{"formula": "Sr2Zr3O8", "sg": "C2/m, no. 12", "case": "strontium vacancy, in the growth that favours it most", "xc": "r²SCAN with HSE06 band edges", "defect formation energy E^f for a mid-gap Fermi level [eV]": 2.03}
{"formula": "YSc2In3Se6", "sg": "C2/m, no. 12", "case": "selenium vacancy, site 4i at 0.28 0 0.8, in the growth that favours it most", "xc": "r²SCAN+rVV10 with HSE06 band edges", "remark": "further charges may be stable", "defect formation energy E^f for a mid-gap Fermi level [eV]": 2.59}
{"formula": "zirconium trisulfide", "sg": "P2_1/m, no. 11", "case": "(1 0 2) facet, outermost layer S, subsurface S, Zr, S, S, S and S, from the bulk band edges", "xc": "r²SCAN+rVV10", "E_vac − E_CBM [eV]": 4.7}
{"formula": "L10 NiPt", "case": "dilute Ge dopant", "xc": "r2SCAN", "remark": "it replaces Ni; with a chemical potential of -0.16 eV for the replaced atom", "solution enthalpy referenced to the pure solute element [eV]": -0.71}
{"formula": "hexagonal tungsten disilicide", "sg": "P6_222, no. 180", "case": "(10-10) facet, outermost layer half a plane of Si, subsurface W and, on the other side, outermost layer half a plane of Si, subsurface Si", "xc": "r2SCAN", "mean specific surface energy [J/m2]": 2.24, "azimuthally averaged mean surface stress (tensile > 0) [N/m]": 3.2}
{"formula": "hexagonal cesium cadmium bromide", "case": "cesium on the cadmium site, in the growth that favours it most", "xc": "r²SCAN+rVV10 with HSE06 band edges", "remark": "further charges may be stable", "formation energy (charge 0, Fermi level at VBM) [eV]": 2.26, "formation energy (charge -1, Fermi level at VBM) [eV]": 3.59}
{"formula": "manganese(II) phosphate", "sg": "P2_1/c, no. 14", "case": "(0 1 1) facet, outermost layer half a plane of O, subsurface Mn, half a plane of O and P, from the bulk band edges", "xc": "r²SCAN+U", "E_vac − E_CBM [eV]": 2.9}
{"formula": "cuprous oxide", "sg": "Pn-3m, no. 224", "case": "magnesium–zinc defect pair (Mg_Cu–Zn_Cu)", "xc": "HSE06", "remark": "the host may rearrange around Mg_Cu–Zn_Cu(+1)", "net spin magnetic moment m_s at defect charge +1 [Bohr magnetons]": 1}
{"formula": "GeNb2O6", "sg": "Cc, no. 9", "case": "arsenic at the germanium position", "xc": "r²SCAN with HSE06 band edges", "remark": "further charges may be stable", "full width at half maximum of the emission band at room temperature for hole capture at charge 0 [eV]": 0.49}
{"formula": "scheelite-type SrZnF4", "case": "(1 1 2) facet, outermost layer F, subsurface 2 F", "xc": "r2SCAN", "E_SS − E_V (filled surface states) [eV]": 0.88, "isotropic part of the surface stress tensor (positive for tension) [N/m]": 0.7}
{"formula": "BaYCuSe3", "sg": "Cmcm, no. 63", "case": "barium on the yttrium site, in the growth that favours it most", "xc": "r²SCAN+rVV10 with HSE06 band edges", "formation energy (charge 0, Fermi level at VBM) [eV]": 1.85, "formation energy (charge -1, Fermi level at VBM) [eV]": 1.89}
{"formula": "dithorium oxide phosphate", "sg": "Cmce, no. 64", "case": "(2 0 1) facet, outermost layer O (out of ThO), subsurface half a plane of O, OP, Th (out of ThO) and O", "xc": "r2SCAN", "surface energy per unit area [J/m2]": 0.8}
{"formula": "Bi3PS3", "sg": "P2_1/m, no. 11", "case": "(0 0 1) facet, outermost layer Bi, subsurface 2 S, from the bulk band edges", "xc": "r²SCAN+rVV10", "VBM depth below vacuum [eV]": 5.1}
{"formula": "orthorhombic barium metasilicate", "case": "barium vacancy, in the growth that favours it most", "xc": "r²SCAN with HSE06 band edges", "remark": "further charges may be stable", "formation energy (charge -1, Fermi level at VBM) [eV]": 5.53, "formation energy (charge -2, Fermi level at VBM) [eV]": 7.49}
{"formula": "devitrite (Na2Ca3Si6O16)", "case": "magnesium at the sodium position, site 2i at 0.1 0.37 0.02, in the growth that favours it most", "xc": "r²SCAN with HSE06 band edges", "remark": "further charges may be stable", "formation energy (charge +1, Fermi level at VBM) [eV]": -3.54, "formation energy (charge -1, Fermi level at VBM) [eV]": 7.66}
{"formula": "YF3", "case": "F migration by the vacancy mechanism, orthorhombic, charge +1", "xc": "r2SCAN", "remark": "not checked against measurements", "barrier height for a single migration step of 2.56 Å (second-shortest distance) [eV]": 0.20}